Computed values

1. HfZrO4 (space group Pc), F on O's site next to interstitial H, on the O site with 1 Hf + 2 Zr neighbours at a mean 2.11 Å, net spin 0 μB at charge 0 and 1 μB at charge -1: HSE06 hybrid DFT (remark: one charge is never the lowest (negative U); from an extrapolated curve; such barriers missed their lab check, and real ones can be far lower) classical thermal barrier for electron capture from the 1D configuration-coordinate model, starting charge state 0 0.06 eV, electron capture barrier from Marcus theory (initial charge state 0) 0.06 eV
2. wurtzite gallium nitride, complex of an aluminum substitutional on gallium and a zinc substitutional on gallium (AlGa–ZnGa), μ_tot(q = 0) = 1 μB, μ_tot(q = -1) = 0 μB: DD-r2SCAN (remark: such barriers missed their lab check, and real ones can be far lower) classical thermal barrier for electron capture from the 1D configuration-coordinate model, starting charge state 0 1.42 eV
3. wurtzite aluminum nitride, carbon substitutional on aluminum (CAl), spin-polarized, total moment 1 μB at charge state -2 and 0 μB at charge state -3, not the lowest-energy structure but a metastable one at charge state -2: HSE06 hybrid DFT (remark: one charge is never the lowest (negative U); such barriers missed their lab check, and real ones can be far lower) classical thermal barrier for electron capture from the 1D configuration-coordinate model, starting charge state -2 0.00 eV, electron capture barrier from Marcus theory (initial charge state -2) 0.00 eV
4. monoclinic gallium oxide, tantalum substitutional on gallium (TaGa), Ga site, CN = 6 (O), d_avg = 2.00 Å, M = 0 μB (q = +2), 1 μB (q = +1): HSE06 hybrid DFT (remark: the host also self-traps holes; such barriers missed their lab check, and real ones can be far lower) classical hole trapping barrier from configuration-coordinate potential energy curves, defect charge +1 before capture 2.07 eV
5. bixbyite indium oxide, palladium substitutional on indium (PdIn), In site, CN = 6 (O), d_avg = 2.18 Å, M = 0 μB (q = +1), 1 μB (q = 0): DD-r2SCAN (remark: such barriers missed their lab check, and real ones can be far lower) classical thermal barrier for electron capture from the 1D configuration-coordinate model, starting charge state +1 0.02 eV, electron capture barrier from Marcus theory (initial charge state +1) 0.02 eV
6. rutile TiO2 (space group P42/mnm), Ni on Ti's site, net spin 2 μB at charge +2 and 1 μB at charge +1: HSE06 hybrid DFT (remark: the same atoms are lower as another defect; the spin is unsure; one charge is never the lowest (negative U); depends on the cell's size; the host also self-traps holes; from an extrapolated curve; such barriers missed their lab check, and real ones can be far lower) classical hole trapping barrier from configuration-coordinate potential energy curves, defect charge +1 before capture 0.12 eV, Eb (Marcus), hole capture, q = +1 0.11 eV
7. monoclinic InGaZnO4 (IGZO) (space group P2/m, no. 10), complex of a magnesium substitutional on zinc and a nitrogen substitutional on oxygen (MgZn–NO), cation-ordered structure, O site coordinated by 2 Ga + 2 Zn, average distance 1.99 Å, total magnetic moment 2 μB for q = +3 and 1 μB for q = +2, metastable configuration for q = +3: DD-r2SCAN (remark: one charge is never the lowest (negative U); the pair isn't bound at some charges; such barriers missed their lab check, and real ones can be far lower) classical thermal barrier for electron capture from the 1D configuration-coordinate model, starting charge state +3 0.17 eV, electron capture barrier from Marcus theory (initial charge state +3) 0.20 eV, classical hole trapping barrier from configuration-coordinate potential energy curves, defect charge +2 before capture 0.00 eV, Eb (Marcus), hole capture, q = +2 0.00 eV
8. hafnon (hafnium silicate), antimony substitutional on hafnium (SbHf), μ_tot(q = -2) = 1 μB, μ_tot(q = -3) = 0 μB: HISS (remark: one charge is never the lowest (negative U); a lower electronic state was found; one vibration describes it poorly; such barriers missed their lab check, and real ones can be far lower) classical thermal barrier for electron capture from the 1D configuration-coordinate model, starting charge state -2 0.61 eV, electron capture barrier from Marcus theory (initial charge state -2) 0.26 eV